Q: What does BEEF-vdW give for the (101̄0) Ru₃CuAl₂ surface (P3̄m1) (7.3 Å film)?
A: The N(E) within ~0.2 eV of EF is 0.764 states/eV per atom.

Q: What does r2SCAN give for Pt₄BiSb₃As₄ (R3)?
A: The spectral reflectance at 589 nm is 54.15 %, the 589 nm refractive index is 5.125, the optical extinction coefficient at a wavelength of 589 nm is 2.682, the 193 nm refractive index is 1.482 and the optical extinction coefficient at a wavelength of 193 nm is 2.322.

Q: What does r2SCAN give for Sc3BiS6 (P21/m)?
A: The atomic volume is 21.1 A^3/atom.

Task: estimate the TASK result for Ta₂VO₆ (P3̄1m) (remark: doubtful).
Answer: electron effective mass 1.08 m₀

Task: estimate the PBEsol result for the (010) Hg₂Zn₂S₃Se surface (Cm) (10.0 Å film).
Answer: electron affinity (EA) 4.48 eV

Q: What does PBEsol give for Ba₃HfTiMnO₉ (P3m1)?
A: The atomic volume is 12.7 A^3/atom.

Q: What does r2SCAN give for Na substituting for Ca in Ca2PtZn3Ga4 (P-4m2) (1 in 8)?
A: The length of lattice vector a is 4.194 Å, the length of lattice vector c is 10.66 Å, the average bond length at the dopant site (16 nearest neighbors) is 3.297 Å and the per-atom volume change ΔV/V0 is -0.104 %.

Q: What does MS2 give for Cd4SnGe3As8 (C2) (remark: doubtful: it includes the strain energy of another functional's geometry)?
A: The ΔEf is -0.07 eV atom⁻¹.

Q: What does HSE06 give for a neutral missing Ti atom (next to 1 Ti, 12 Zn and 3 Zr) in ordered Zr₀.₂₅Ti₀.₇₅Zn₂ (P3m1) (36-atom cell, from the pure elements) (remark: doubtful: it includes the strain energy of another functional's geometry)?
A: The E_form is 2.47 eV.

Task: estimate the PBEsol+DMFT result for the (100) CoPd₅ surface (Cmmm) (3.8 Å film).
Answer: maximum dynamically screened moment of a d shell in the paramagnetic state 1.955 μ_B and largest instantaneous d-shell magnetic moment 2.062 μ_B

Q: What does r2SCAN give for the (110) La₃AuZn₂ surface (P4/mmm) (7.9 Å film)?
A: The workfunction is 3.08 eV.

Q: What does vdW-DF3-opt1 give for PdPtOCl₂ (C2/c) (remark: doubtful: it includes the strain energy of another functional's geometry)?
A: The alloy formation enthalpy from the I41/amd parent compounds Pd₂OCl₂ and Pt₂OCl₂ is -3.801 meV atom⁻¹.

Q: What does HSE06 give for the (100) Mn₄Co₃Ni surface (I4/mmm) (4.0 Å film)?
A: The calculated bandgap is 0.00 eV.

Task: estimate the PBEsol result for the (112̄0) HfAgZn surface (P6̄m2) (4.5 Å film).
Answer: specific surface energy 1.54 J m-2

Q: What does HSE06 give for the (100) Na₃TaS₄ surface (I4̄2m) (9.2 Å film)?
A: The electron affinity (EA) is 3.59 eV.

Task: estimate the r²SCAN+D3(BJ) result for NbMo2ReS8 (Pmm2).
Answer: length of lattice vector a 3.233 Å, b-axis length 11.96 Å and length of lattice vector c 5.558 Å

Q: What does HLE17 give for Sr₃AsSb (Pmmn)?
A: The electron effective mass is 0.71 m₀.

Task: estimate the HSEsol result for the (112̄0) YPt₂Al surface (R3̄m) (8.7 Å film) (remark: doubtful: it includes the strain energy of another functional's geometry).
Answer: specific surface energy 1.66 J m-2

Task: estimate the HSE06 result for the (110) HfNb₂Mo surface (P4/mmm) (6.8 Å film) (remark: doubtful: it includes the strain energy of another functional's geometry).
Answer: specific surface energy 2.24 J m-2

Task: estimate the LDA+U result for the (11-20) surface of MnNiF6 (R-3) (7.4 Å film).
Answer: maximum site-projected spin moment 3.240 μ_B

Q: What does PBEsol give for Be₂ZnSe₃ (Cc)?
A: The calculated bandgap is 2.52 eV.

Task: estimate the LDA result for Pb substituting for As in AsP (P21/m) (1 in 16).
Answer: N(E) within ~0.4 eV of EF 0.175 states/eV per atom

Q: What does MACE-MPA-0 (machine-learned potential) give for Na₃TlI₄ (Cmmm)?
A: The ΔEf is -1.24 eV atom⁻¹.

Task: estimate the r2SCAN result for As at the Se position (site 5 of 5) in Mg₃Cd₃Se₅Te (P3m1) (1 in 20) (remark: doubtful).
Answer: net spin magnetic moment per cell 0.984 μ_B